Calculated properties

According to PBEsol ΔSCF on HSE06 geometries, a Zn atom (bonded to 4 O at 1.96 to 2.04 Å; 1.9 Å from the defect's centre; 1.2 Å into the amorphous HfO2 from the interface) at an O vacancy with added 2 F (charge +2; 0.9 Å into the amorphous HfO2 from the interface) in a stack of bilayer of a-HfO2 on top of a-InGaZnO4 (remark: atoms' shifts narrowly missed their lab check; one small model of the interface; includes a wider rearrangement of the stack; atoms move off their sites; the band offset between the layers probably has the wrong sign) has a Zn 2p core-level shift with respect to the mean binding energy in the interior of a-InGaZnO4 without the defect of 0.17 eV, an initial-state contribution to the Zn 2p core-level shift relative to the mean line position inside defect-free amorphous InGaZnO4 of 0.20 eV and a final-state contribution to the Zn 2p core-level shift relative to the mean line inside defect-free amorphous InGaZnO4 of -0.03 eV. At the ωB97M-V//ωB97X-D3(BJ) level, gaseous Te2 (name: ditellurium) (remark: spin-contaminated) shows a proportion of Te 5p character in the vertically ionised molecular orbital of 100 % and a root-mean-square (RMS) radius of the orbital from which the electron is removed in vertical ionization of 1.9 Å.